Na2LiGaF6 (Fm-3m)
functional: PBEsol
theoretical Eg (direct): 5.940 eV

Pb2Zn2SSe3 (R3m)
functional: optB88-vdW
theoretical Eg (direct): 1.112 eV

InGeP (P3m1), +0.75% biaxial strain in the (0001) plane
functional: B1WC
theoretical Eg (direct): 0.706 eV

ZrS2 (P6_3/mmc)
functional: HSE06+D3(BJ)
theoretical Eg (direct): 1.677 eV

Mg2SnCdS4 (C2/m), fixed Mg2SnCdSe4 cell
functional: PBEsol
theoretical Eg (direct): 1.661 eV

Cs2SnPbSe6 (P1), -2% isotropic strain within the (001) plane
functional: HSE06
remark: doubtful: it relaxed to a cell whose proportions differ from the given one's by over 8%
theoretical Eg (direct): 1.445 eV
directionally averaged hole effective mass (harmonic mean): 1.115 m₀
elastic strain energy: 2.221 meV per atom
average in-plane stress (tensile positive): -0.424 GPa

YScCO (P6_3mc)
functional: HSE06
theoretical Eg (direct): 2.202 eV
50th-percentile optical transition energy: 4.951 eV

YScO3 (Pnma), -1% uniaxial strain along [001]
functional: HSE12s
theoretical Eg (direct): 6.800 eV
50th-percentile optical transition energy: 10.76 eV